A free-standing 0.63 nm diameter [100] nanowire of ZrN in Fm-3m (12 atoms per repeat, as Zr6N6, 300 K, current along the wire) was studied in PBEsol + non-self-consistent spin-orbit coupling on rescaled r2SCAN geometries (remark: not checked against measurements), where its ballistic conductance equals 3.99 G₀, its ballistic conductance per cross-sectional area equals 0.996 ×10¹⁵ S/m², its ratio to the bulk's ballistic conductance per area equals 0.947 and its ratio to the bulk's conductivity (at the same constant relaxation time) equals 0.720.
Within PBEsol on rescaled r2SCAN geometries, an isolated [100] nanowire with a diameter of 1.73 nm, made of cubic Al3Sc in Pm-3m, cubic (periodic Al42Sc14 cell of 56 atoms, current parallel to the wire, at 300 K) (remark: not checked against measurements) is found to have a ballistic conductance of 10.1 G₀, a ballistic conductance per cross-sectional area of 0.338 ×10¹⁵ S/m², a ratio to the bulk's ballistic conductance per area of 0.579 and a ratio to the bulk's conductivity (at the same constant relaxation time) of 0.347.
Within PBEsol + non-self-consistent spin-orbit coupling on rescaled r2SCAN geometries, a free-standing 0.44 nm diameter [001] nanowire of PtSi in Pnma (6 atoms per repeat, as Pt3Si3, 300 K, current along the wire) (remark: not checked against measurements; partly reconstructed from the ideal cut) is found to have a ballistic conductance (Fermi level shifted by -0.2 eV) of 1.14 G₀, a ballistic conductance (Fermi level shifted by -0.1 eV) of 0.266 G₀, a ballistic conductance (Fermi level shifted by +0.1 eV) of 0.241 G₀ and a ballistic conductance (Fermi level shifted by +0.2 eV) of 0.940 G₀.
Within RPBE on rescaled r2SCAN geometries, a free-standing 0.44 nm diameter [2-1-10] nanowire of Ru in P63/mmc (3 atoms per repeat, 300 K, current along the wire) (remark: not checked against measurements) is found to have a ballistic conductance of 3.41 G₀, a ballistic conductance per cross-sectional area of 1.73 ×10¹⁵ S/m², a ratio to the bulk's ballistic conductance per area of 1.20, a ratio to the bulk's conductivity (at the same constant relaxation time) of 0.806 and a share of the ballistic conductance in the majority spin channel of 44 %.
A free-standing 0.63 nm diameter [110] nanowire of Rh in Fm-3m (6 atoms per repeat, 300 K, current along the wire) was studied in r²SCAN (remark: not checked against measurements; magnetic here, unlike the bulk, perhaps spuriously; functionals differ widely on its moments; a lower magnetic state may have been missed), where its ballistic conductance equals 5.11 G₀, its ballistic conductance per cross-sectional area equals 1.29 ×10¹⁵ S/m², its ratio to the bulk's ballistic conductance per area equals 0.557, its ratio to the bulk's conductivity (at the same constant relaxation time) equals 0.434 and its share of the ballistic conductance in the better-conducting spin channel equals 50 %.
An isolated [100] nanowire with a diameter of 0.78 nm, made of cubic CoSi in P213, cubic (periodic Co10Si10 cell of 20 atoms, current parallel to the wire, at 300 K) was studied in PBEsol on rescaled r2SCAN geometries (remark: not checked against measurements; functionals differ widely on its moments), where its ballistic conductance (Fermi level shifted by -0.2 eV) equals 2.58 G₀, its ballistic conductance (Fermi level shifted by -0.1 eV) equals 1.56 G₀, its ballistic conductance (Fermi level shifted by +0.1 eV) equals 2.63 G₀ and its ballistic conductance (Fermi level shifted by +0.2 eV) equals 2.30 G₀.
Within PBEsol on rescaled r2SCAN geometries, an isolated [100] nanowire with a diameter of 1.65 nm, made of tetragonal MoSi2 in I4/mmm, tetragonal (periodic Mo17Si34 cell of 51 atoms, current parallel to the wire, at 300 K) (remark: not checked against measurements; functionals differ widely on its moments; its moments gain little, and may vanish with more k-points; the k-mesh may miscount a channel) is found to have a ballistic conductance (Fermi level shifted by -0.2 eV) of 8.37 G₀, a ballistic conductance (Fermi level shifted by -0.1 eV) of 8.30 G₀, a ballistic conductance (Fermi level shifted by +0.1 eV) of 7.03 G₀ and a ballistic conductance (Fermi level shifted by +0.2 eV) of 7.03 G₀.
An isolated [110] nanowire with a diameter of 0.42 nm, made of tetragonal NbP in I41md, tetragonal (periodic Nb2P2 cell of 4 atoms, current parallel to the wire, at 300 K) was studied in RPBE on rescaled r2SCAN geometries (remark: not checked against measurements; the relaxation wasn't fully converged), where its ballistic conductance (Fermi level shifted by -0.2 eV) equals 1.49 G₀, its ballistic conductance (Fermi level shifted by -0.1 eV) equals 1.50 G₀, its ballistic conductance (Fermi level shifted by +0.1 eV) equals 2.12 G₀ and its ballistic conductance (Fermi level shifted by +0.2 eV) equals 2.13 G₀.
A free-standing 0.6 nm diameter [110] nanowire of TaAs in I41md (8 atoms per repeat, as Ta4As4, 300 K, current along the wire) was studied in r²SCAN (remark: not checked against measurements; partly reconstructed from the ideal cut), where its ballistic conductance (Fermi level shifted by -0.2 eV) equals 2.97 G₀, its ballistic conductance (Fermi level shifted by -0.1 eV) equals 3.00 G₀, its ballistic conductance (Fermi level shifted by +0.1 eV) equals 3.00 G₀ and its ballistic conductance (Fermi level shifted by +0.2 eV) equals 2.98 G₀.
Within RPBE on rescaled r2SCAN geometries, an isolated [111] nanowire with a diameter of 0.81 nm, made of cubic RuAl in Pm-3m, cubic (periodic Al10Ru10 cell of 20 atoms, current parallel to the wire, at 300 K) (remark: not checked against measurements; functionals differ widely on its moments) is found to have a ballistic conductance (Fermi level shifted by -0.2 eV) of 2.51 G₀, a ballistic conductance (Fermi level shifted by -0.1 eV) of 2.56 G₀, a ballistic conductance (Fermi level shifted by +0.1 eV) of 3.49 G₀ and a ballistic conductance (Fermi level shifted by +0.2 eV) of 2.45 G₀.
An isolated [100] nanowire with a diameter of 1.55 nm, made of cubic Ag in Fm-3m, cubic (periodic cell of 45 atoms, current parallel to the wire, at 300 K) was studied in r²SCAN (remark: not checked against measurements), where its ballistic conductance (Fermi level shifted by -0.2 eV) equals 16.2 G₀, its ballistic conductance (Fermi level shifted by -0.1 eV) equals 17.1 G₀, its ballistic conductance (Fermi level shifted by +0.1 eV) equals 19.5 G₀ and its ballistic conductance (Fermi level shifted by +0.2 eV) equals 16.4 G₀.
Within PBEsol on rescaled r2SCAN geometries, an isolated [2-1-10] nanowire with a diameter of 0.63 nm, made of hexagonal Os in P63/mmc, hexagonal (periodic cell of 6 atoms, current parallel to the wire, at 300 K) (remark: not checked against measurements) is found to have a ballistic conductance (Fermi level shifted by -0.2 eV) of 6.66 G₀, a ballistic conductance (Fermi level shifted by -0.1 eV) of 6.01 G₀, a ballistic conductance (Fermi level shifted by +0.1 eV) of 5.81 G₀ and a ballistic conductance (Fermi level shifted by +0.2 eV) of 5.26 G₀.
A free-standing 0.8 nm diameter [010] nanowire of NiSi in Pnma (14 atoms per repeat, as Ni7Si7, 300 K, current along the wire) was studied in r²SCAN (remark: not checked against measurements; partly reconstructed from the ideal cut; magnetic here, unlike the bulk, perhaps spuriously; functionals differ widely on its moments; its moments gain little, and may vanish with more k-points), where its ballistic conductance (Fermi level shifted by -0.2 eV) equals 3.36 G₀, its ballistic conductance (Fermi level shifted by -0.1 eV) equals 3.50 G₀, its ballistic conductance (Fermi level shifted by +0.1 eV) equals 4.28 G₀ and its ballistic conductance (Fermi level shifted by +0.2 eV) equals 3.96 G₀.
An isolated [111] nanowire with a diameter of 0.85 nm, made of cubic Cu in Fm-3m, cubic (periodic cell of 31 atoms, current parallel to the wire, at 300 K) was studied in RPBE on rescaled r2SCAN geometries (remark: not checked against measurements), where its ballistic conductance equals 7.11 G₀, its ballistic conductance per cross-sectional area equals 0.912 ×10¹⁵ S/m², its ratio to the bulk's ballistic conductance per area equals 0.857 and its ratio to the bulk's conductivity (at the same constant relaxation time) equals 0.487.
Within r2SCAN on rescaled PBEsol geometries, an isolated [2-1-10] nanowire with a diameter of 1.27 nm, made of hexagonal Co in P63/mmc, hexagonal (periodic cell of 30 atoms, current parallel to the wire, at 300 K) (remark: not checked against measurements; the k-mesh may miscount a channel) is found to have a ballistic conductance (Fermi level shifted by -0.2 eV) of 17.7 G₀, a ballistic conductance (Fermi level shifted by -0.1 eV) of 19.3 G₀, a ballistic conductance (Fermi level shifted by +0.1 eV) of 20.7 G₀ and a ballistic conductance (Fermi level shifted by +0.2 eV) of 22.2 G₀.
An isolated [110] nanowire with a diameter of 0.57 nm, made of cubic IrAl in Pm-3m, cubic (periodic Al4Ir4 cell of 8 atoms, current parallel to the wire, at 300 K) was studied in PBEsol + non-self-consistent spin-orbit coupling on rescaled r2SCAN geometries (remark: not checked against measurements; gapped, so only thermal carriers conduct and the value is very unsure), where its ballistic conductance equals 0.583 G₀, its ballistic conductance per cross-sectional area equals 0.179 ×10¹⁵ S/m², its ratio to the bulk's ballistic conductance per area equals 0.583 and its ratio to the bulk's conductivity (at the same constant relaxation time) equals 0.235.
Within PBEsol on rescaled r2SCAN geometries, an isolated [100] nanowire with a diameter of 0.76 nm, made of orthorhombic TiSi in Pnma, orthorhombic (periodic Ti10Si10 cell of 20 atoms, current parallel to the wire, at 300 K) (remark: not checked against measurements; functionals differ widely on its moments) is found to have a ballistic conductance (Fermi level shifted by -0.2 eV) of 0.921 G₀, a ballistic conductance (Fermi level shifted by -0.1 eV) of 1.03 G₀, a ballistic conductance (Fermi level shifted by +0.1 eV) of 1.78 G₀ and a ballistic conductance (Fermi level shifted by +0.2 eV) of 2.46 G₀.
Within r²SCAN, an isolated [110] nanowire with a diameter of 0.8 nm, made of cubic RhAl in Pm-3m, cubic (periodic Al8Rh8 cell of 16 atoms, current parallel to the wire, at 300 K) (remark: not checked against measurements; very sensitive to the Fermi level) is found to have a ballistic conductance of 3.44 G₀, a ballistic conductance per cross-sectional area of 0.532 ×10¹⁵ S/m², a ratio to the bulk's ballistic conductance per area of 1.29 and a ratio to the bulk's conductivity (at the same constant relaxation time) of 0.984.
An isolated [110] nanowire with a diameter of 0.8 nm, made of cubic W in Im-3m, cubic (periodic cell of 14 atoms, current parallel to the wire, at 300 K) was studied in r²SCAN (remark: not checked against measurements; magnetic here, unlike the bulk, perhaps spuriously; functionals differ widely on its moments; another spin state competes; the k-mesh may miscount a channel), where its ballistic conductance equals 4.66 G₀, its ballistic conductance per cross-sectional area equals 0.724 ×10¹⁵ S/m², its ratio to the bulk's ballistic conductance per area equals 0.915, its ratio to the bulk's conductivity (at the same constant relaxation time) equals 0.293 and its share of the ballistic conductance in the majority spin channel equals 37 %.
An isolated [100] nanowire with a diameter of 0.47 nm, made of cubic RuSi in Pm-3m, cubic (periodic Ru2Si2 cell of 4 atoms, current parallel to the wire, at 300 K) was studied in PBEsol + non-self-consistent spin-orbit coupling on rescaled r2SCAN geometries (remark: not checked against measurements), where its ballistic conductance (Fermi level shifted by -0.2 eV) equals 2.96 G₀, its ballistic conductance (Fermi level shifted by -0.1 eV) equals 3.04 G₀, its ballistic conductance (Fermi level shifted by +0.1 eV) equals 3.06 G₀ and its ballistic conductance (Fermi level shifted by +0.2 eV) equals 3.66 G₀.
Within PBEsol on rescaled r2SCAN geometries, a free-standing 0.61 nm diameter [110] nanowire of NbAs in I41md (8 atoms per repeat, as Nb4As4, 300 K, current along the wire) (remark: not checked against measurements; partly reconstructed from the ideal cut) is found to have a ballistic conductance of 3.00 G₀, a ballistic conductance per cross-sectional area of 0.818 ×10¹⁵ S/m², a ratio to the bulk's ballistic conductance per area of 13.3 and a ratio to the bulk's conductivity (at the same constant relaxation time) of 24.7.
A free-standing 1.21 nm diameter [110] nanowire of TiN in Fm-3m (36 atoms per repeat, as Ti18N18, 300 K, current along the wire) was studied in r²SCAN (remark: not checked against measurements; magnetic here, unlike the bulk, perhaps spuriously), where its ballistic conductance (Fermi level shifted by -0.2 eV) equals 4.44 G₀, its ballistic conductance (Fermi level shifted by -0.1 eV) equals 2.92 G₀, its ballistic conductance (Fermi level shifted by +0.1 eV) equals 4.12 G₀ and its ballistic conductance (Fermi level shifted by +0.2 eV) equals 5.86 G₀.
Within r²SCAN, a free-standing 1.01 nm diameter [110] nanowire of CoSi2 in Fm-3m (24 atoms per repeat, as Co8Si16, 300 K, current along the wire) (remark: not checked against measurements; magnetic here, unlike the bulk, perhaps spuriously; another spin state competes; the k-mesh may miscount a channel) is found to have a ballistic conductance (Fermi level shifted by -0.2 eV) of 6.21 G₀, a ballistic conductance (Fermi level shifted by -0.1 eV) of 5.09 G₀, a ballistic conductance (Fermi level shifted by +0.1 eV) of 5.66 G₀ and a ballistic conductance (Fermi level shifted by +0.2 eV) of 4.90 G₀.
Within PBEsol + non-self-consistent spin-orbit coupling on rescaled r2SCAN geometries, an isolated [010] nanowire with a diameter of 0.47 nm, made of orthorhombic IrSi in Pnma, orthorhombic (periodic Ir2Si2 cell of 4 atoms, current parallel to the wire, at 300 K) (remark: not checked against measurements) is found to have a ballistic conductance of 1.71 G₀, a ballistic conductance per cross-sectional area of 0.767 ×10¹⁵ S/m², a ratio to the bulk's ballistic conductance per area of 1.13 and a ratio to the bulk's conductivity (at the same constant relaxation time) of 1.55.